Simulation summary

| crystal | theory | remark | calculated lower sheet's gap [eV] | calculated upper sheet's gap [eV] |
|---|---|---|---|---|
| vertical Sb2Te3/PtSTe heterostructure of monolayers | HSE06 with r²SCAN's spin-orbit shift | - | 1.230 | 0.718 |
| vertical MoSeS/ZrSeS heterostructure of monolayers | HSE06 with r²SCAN's spin-orbit shift | - | 1.376 | 1.938 |
| vertical ZrSe3/Cu2WS4 heterostructure of monolayers | HSE06 with r²SCAN's spin-orbit shift | - | 2.485 | 1.222 |
| vertical HfSeS/Mo0.25W0.75Te2 heterostructure of monolayers | HSE06 with r²SCAN's spin-orbit shift | unreliable, as it has next to no gap | 1.223 | 1.411 |